Calculated properties

At the r²SCAN+U level, Ti₂V₄O₉ in #165 shows a shear modulus of 96 GPa and a Young's modulus of 250 GPa.
According to evGW0, Cs₂ZnSn in #63 has a theoretical band gap of 1.3 eV.
At the r²SCAN0 level, Ca₉Hg₁₁O₂₀ in #2 shows a theoretical least direct gap of 4.89 eV, a density of 5.53 g/cm³ and an energy above competing phases of 78 meV/atom.
According to Boltzmann equation in r²SCAN+rVV10, TlHg₃Cd₃SnAs₃Se₁₂ in #1 has a share of the lattice thermal conductivity that is tunnelling between modes in r2SCAN with dispersion forces at 300 K of 54 %, a ratio of the best direction's lattice thermal conductivity to the worst's at 300 K by the Boltzmann equation in r2SCAN of 1.20, a lattice thermal conductivity in its worst direction at 300 K by the Boltzmann equation in r2SCAN of 0.23 W/(m K), a mean width of the phonons, as a share of their frequency, in r2SCAN with dispersion forces at 300 K of 5.2 % and a mean lattice thermal conductivity at 300 K by the Boltzmann equation in r2SCAN of 0.25 W/(m K).
According to r²SCAN+rVV10, Zr(CN₂)₂ in #60 has a volume of 15 Å³/atom.
At the r²SCAN+rVV10 level, the (0001) MgIn₂Se₂I₂ surface in #166 shows a surface energy of 0.1 J/m2.
At the HSE06 level, CaNiO₂ in #166 shows a theoretical band gap of 5.2 eV.
At the r2SCAN level, Tb4CuAl12 in Im-3m shows a volume of 19 Å³/atom.
According to r2SCAN, Hf3Si in Pm-3n has a net magnetic moment of 0.0 μB/atom.
According to r2SCAN, Cs₃Ge in #5 has a net magnetic moment of 0.0 μB/atom.
At the PBEsol level, Cu₃₇Ga₉Si₆ in #160 shows a shear modulus of 62 GPa and a Young's modulus of 164 GPa.
At the r2SCAN level, NiRh3Si8 in Pm-3m shows a volume of 14 Å³/atom.
According to r²SCAN+U+rVV10, CuBeF4 in Pnma has a formation energy of -2.7 eV/atom.
At the r2SCAN level, Ba2Fe4OS5 in P21 shows a theoretical least direct gap of 1.09 eV.
According to HSE06, silicon(IV) sulfide in #199 has a theoretical least direct gap of 4.17 eV.
At the r2SCAN level, Ba₂BiCdO₆ in #148 shows a volume of 15 Å³/atom.